| Compound | Symmetry | System | Method | Bulk modulus [GPa] | lab value |
|---|---|---|---|---|---|
| Hf3ZrN4 | C2/m | - | MACE-MPA-0 (machine-learned potential) | 271 | - |
| cubic rubidium lead bromide | - | - | revPBE+D3(BJ) | 21 | - |
| KNbO3 | Amm2 | - | GGA-PBE | 101 | bulk modulus 138 GPa (perovskite) |
| TaRuSb | F-43m | - | GGA-PBE | 177 | - |
| GeSi4C5 | R3m | - | PET-OMAD-S+D3(BJ) (machine-learned potential) | 213 | - |
| wurtzite aluminum antimonide | - | - | GGA-PBEsol | 54 | AlSb (F-43m): bulk modulus 59.2 GPa |
| tetragonal tungsten trioxide | P4/nmm | - | rev-vdW-DF2 | 174 | WO3 (P21/c): bulk modulus 27 GPa |
| MgIn3 | P4/mmm | started as Cmmm | LDA | 46 | - |
| GaAlN2 | P3m1 | - | GGA-PBEsol | 196 | - |
| TaZrSi2 | Pmc2_1 | - | MACE-MPA-0 (machine-learned potential) | 173 | - |
| MgCdZn2O4 | R3m | - | SevenNet-0 (machine-learned potential) | 113 | - |
| GaInN2 | P4/mmm | lattice fixed to that of ScInN2 | GGA-PBEsol | 140 | - |